Calculated properties

transition-state theory on r2SCAN+rVV10 run on bare molybdenum(110), reaction MoO2Cl2 → MoO2Cl* + Cl* at a full inhibitor layer of tris(dimethylamino)(methyl)silane (bound by SiMe(NMe2)3 → SiC5H15N2* + C2H6N*; 1.3 per nm²), less one molecule per cell,, 1.54 nm² cell, gas at 10 Pa (remark: not checked against measurements; an upper limit; with estimated vibrations) finished: log10 of the net rate per site in s⁻¹, ignoring competing reactions (250 °C) = 4.2, log10 of the net rate per site in s⁻¹, ignoring competing reactions (400 °C) = 4.2, log10 of the net rate per site in s⁻¹, ignoring competing reactions (550 °C) = 4.1
r2SCAN+rVV10 run on bare TiN(100), bis(ethylcyclopentadienyl)ruthenium adsorbed on a full inhibitor layer of 2,2,6,6-tetramethyl-3,5-heptanedione (enol) (bound by Hthd → C11H19O2* + ½ H2; 1.7 per nm²), less one molecule per cell,, 1.78 nm² cell finished: shortest distance from the molecule's H to the surface's Ti = 2.39 Å, height of the precursor's Ru above the undisturbed layer's top heavy atom = -0.8 Å, net Bader charge of the adsorbed molecule = -0.06 e
transition-state theory on r2SCAN+rVV10 run on OH-terminated amorphous HfO2 (6.7 OH nm⁻²), reaction Hf(NEtMe)4 → HfC12H32N4(H)* (in which the surface's O-H bond parts, with what it took from the surface in brackets; Hf(NEtMe)4 = tetrakis(ethylmethylamido)hafnium) at a full inhibitor layer of (dimethylamino)trimethylsilane (bound by SiMe3(NMe2) + H* → SiC3H9* + C2H7N; 2.5 per nm²), less one molecule per cell,, 1.19 nm² cell, gas at 10 Pa (remark: not checked against measurements; a product has no bond to the surface, and might desorb; crowded by its periodic images; one patch of a glass that a learned potential made; the product can fall back, so it assumes a further step that takes 1 s; with estimated vibrations) finished: log10 of the net rate per site in s⁻¹, ignoring competing reactions (150 °C) = -7.8, log10 of the net rate per site in s⁻¹, ignoring competing reactions (250 °C) = -9.8, log10 of the net rate per site in s⁻¹, ignoring competing reactions (350 °C) = -11.2
transition-state theory on HSE06-D3(BJ)//r2SCAN+rVV10 run on amorphous WO3 with 4.1 OH per nm² (a model of tungsten's native oxide), carrying the product of O-H* + RuCpEt(CO)2 → O-Ru(C5H5)(CO)2* + C2H6, H2 adsorbed, 1.46 nm² cell, gas at 10 Pa (remark: not checked against measurements; one patch of a glass that a learned potential made; the precursor's own reaction is doubtful) finished: log10 of the equilibrium fractional coverage by the intact molecule, ignoring reactions (250 °C) = -8.0